Simulation summary

- Zn₂SnO₄ (P₄₁₂₂) with Al at 1.5×10²¹ cm⁻³ on 6.25% of Zn sites, ordered array of neutral impurities, 6 nearest-neighbor O, pure host's r2SCAN lattice, local symmetry 2, spin-orbit coupling neglected: r²SCAN (remark: not checked against measurements) E_F − E_C (undoped host with the same number of electrons in jellium) 1.388 eV